Computed values

At the r2SCAN level, rhombohedral Co$_{4}$ZnGa$_{3}$ (11$\bar{2}$0) (R$\bar{3}$m) (10.0 Å thick film) (remark: doubtful: the cells may be in different spin or electronic states, so their differences needn't come from the stated change) shows a density of states within about 0.2 eV of the Fermi energy of 0.646 states/eV per atom.
At the r2SCAN+rVV10 level, Na substituting for Hf in HfTe3 (P21/m) (1 in 8) shows a lattice parameter a of 5.920 angstrom, a cell length b of 3.896 angstrom, a unit cell dimension c of 10.39 angstrom, an average distance from the dopant site to its 8 nearest neighbors of 3.186 angstrom and a volumetric strain based on volume per atom of 2.287 %.
At the MACE-MPA-0 (machine-learned potential) level, rhombohedral ScPt$_{4}$Al$_{3}$ (11$\bar{2}$0) (R$\bar{3}$m) (6.4 Å thick film) shows a specific surface energy of 1.22 J/m².
According to PBEsol+SOC, the (100) surface of FePt2Ni (I-4m2) (3.7 Å film) has a density of states within about 0.2 eV of the Fermi energy of 1.197 states/eV per atom, a largest on-site spin moment of 3.177 μ_B and a maximum absolute m$_{orb}$ over all atomic sites of 0.082 μ_B.
At the WC level, tetragonal ordered ZnS$_{0.875}$Se$_{0.125}$ (P$\bar{4}$m2) shows a theoretical largest gap near E$_{F}$ of 1.850 eV and a theoretical energy of the lowest unoccupied state relative to the highest occupied state of 1.850 eV.
According to HSE06, tetragonal ordered Hg$_{0.5}$Zn$_{0.5}$Se (110) (I$\bar{4}$2d) (10.4 Å thick film) has an ionization potential of 6.04 eV.
According to r2SCAN, Rh substituting for Ag in Ti2Ag (I4/mmm) (1 in 9) has a substitution energy of -1.25 eV.
At the HSE06 level, a B-on-C substitution in monoclinic Ti$_{3}$TaC (C2/m) (1 in every 6 substituted) shows a density of states within about 0.4 eV of the Fermi energy of 0.639 states/eV per atom.
At the HSE06 level, monoclinic Ba$_{2}$GeO$_{2}$S$_{2}$ (010) (P2$_{1}$/m) (6.1 Å thick film) shows a theoretical band gap of 4.35 eV.
According to HSE06, a neutral H interstitial in rhombohedral Hf$_{6}$TiC$_{7}$ (R$\bar{3}$m) (42-atom simulation cell) has a density of states within about 0.4 eV of the Fermi energy of 0.104 states/eV per atom.
At the PET-OMat-S (machine-learned potential) level, tetragonal MnNi$_{2}$Cu (I4/mmm) shows a G$_{H}$ of 72.67 GPa, a polycrystalline Young's modulus (Hill) of 167.9 GPa, an elastic stiffness constant C$_{11}$ of 134.7 GPa, an elastic stiffness constant C$_{12}$ of 32.69 GPa, an elastic stiffness constant C$_{13}$ of 66.38 GPa and an elastic stiffness constant C$_{33}$ of 138.1 GPa.
According to PBEsol, Ge2Si7C (Imm2) has a bulk modulus K of 99 GPa.